{"compound": "AgCrNb₂", "space_group": "P4/mmm, #123", "method": "revTPSS", "remark": "doubtful: it relaxed to a cell whose proportions differ from the given one's by over 8%", "electronic density of states near the Fermi level (within about 0.2 eV) [states/eV per atom]": 0.984, "mean Fermi velocity ⟨v_F⟩ [10⁵ m/s]": 2.802}
{"compound": "TaW2Co", "space_group": "Fm-3m", "method": "PBEsol+SOC", "remark": "not the ground state", "electronic density of states near the Fermi level (within about 0.2 eV) [states/eV per atom]": 0.977, "max. atomic spin moment m_s [Bohr magnetons]": 1.145, "maximum magnitude of the site-projected orbital moment [Bohr magnetons]": 0.164}
{"compound": "V2Pt3Zn", "space_group": "P4/mmm", "system": "+0.8% biaxial strain in the (110) plane", "method": "WC", "electronic density of states near the Fermi level (within about 0.2 eV) [states/eV per atom]": 0.609}
{"compound": "CoPt3", "space_group": "Pm-3m", "system": "+1.5% uniaxial strain along [110], other dimensions held", "method": "GGA-PBEsol", "remark": "doubtful", "electronic density of states near the Fermi level (within about 0.2 eV) [states/eV per atom]": 1.404, "mean Fermi velocity ⟨v_F⟩ [10⁵ m/s]": 3.257, "electron spin polarization in an energy window around E_F [%]": -40.86, "strain energy E_s [meV atom⁻¹]": 4.032}
{"compound": "AlInScAg", "space_group": "Pmmm, #47", "method": "r²SCAN+SOC", "electronic density of states near the Fermi level (within about 0.2 eV) [states/eV per atom]": 0.498, "mean Fermi velocity ⟨v_F⟩ [10⁵ m/s]": 6.560}
{"compound": "TaCoNi", "space_group": "Cmcm", "method": "optB88-vdW", "electronic density of states near the Fermi level (within about 0.2 eV) [states/eV per atom]": 0.749}
{"compound": "SnZnTm", "space_group": "P6₃/mmc, #194", "method": "GGA-PBEsol", "electronic density of states near the Fermi level (within about 0.2 eV) [states/eV per atom]": 2.916, "electron spin polarization in an energy window around E_F [%]": -89.93, "max. atomic spin moment m_s [Bohr magnetons]": 1.269}
{"compound": "SrHg₄As₂", "space_group": "R-3m, #166", "system": "-1.6% uniaxial strain along [11-20]", "method": "r2SCAN meta-GGA", "electronic density of states near the Fermi level (within about 0.2 eV) [states/eV per atom]": 0.289, "stress along the uniaxial loading direction (positive for tension) [GPa]": -0.328}
{"compound": "TaRh", "space_group": "P4/nmm", "method": "r²SCAN+SOC", "electronic density of states near the Fermi level (within about 0.2 eV) [states/eV per atom]": 0.841}
{"compound": "Pd₃Sc₂Y", "space_group": "P4/mmm, #123", "system": "-0.8% biaxial strain in the (001) plane", "method": "LAK", "electronic density of states near the Fermi level (within about 0.2 eV) [states/eV per atom]": 0.596}
{"compound": "Ni₃FeMn₄", "space_group": "Pmmm, #47", "system": "+2% uniaxial strain along [010]", "method": "r2SCAN meta-GGA", "electronic density of states near the Fermi level (within about 0.2 eV) [states/eV per atom]": 0.392, "electron spin polarization in an energy window around E_F [%]": -6.25, "max. atomic spin moment m_s [Bohr magnetons]": 3.688}
{"compound": "CoPd5", "space_group": "R32", "system": "at 12 GPa", "method": "PBEsol+SOC", "electronic density of states near the Fermi level (within about 0.2 eV) [states/eV per atom]": 1.304, "max. atomic spin moment m_s [Bohr magnetons]": 2.107, "maximum magnitude of the site-projected orbital moment [Bohr magnetons]": 0.111}
{"compound": "GaFeLu₂C", "space_group": "P4/mmm, #123", "method": "r2SCAN meta-GGA", "electronic density of states near the Fermi level (within about 0.2 eV) [states/eV per atom]": 0.577}
{"compound": "Ge₄SiC", "space_group": "P3m1, #156", "system": "at 10 GPa", "method": "r2SCAN meta-GGA", "electronic density of states near the Fermi level (within about 0.2 eV) [states/eV per atom]": 0.137}
{"compound": "Lu2Pt3PdGa2", "space_group": "P3m1", "method": "r²SCAN+SOC", "electronic density of states near the Fermi level (within about 0.2 eV) [states/eV per atom]": 0.516}
{"compound": "NbHf₃CN₂", "space_group": "Imm2, #44", "system": "-1% uniaxial strain along [001]", "method": "optB88-vdW", "electronic density of states near the Fermi level (within about 0.2 eV) [states/eV per atom]": 0.464}